First-principles data

Q: What does GGA-PBEsol give for randomly placed F atoms on Rh sites in Rh (Fm-3m) (2.9 per 100 lattice sites) (remark: many defects may have changed form on relaxing)?
A: The Fermi-level DOS per atom is 1.2 states/(eV atom).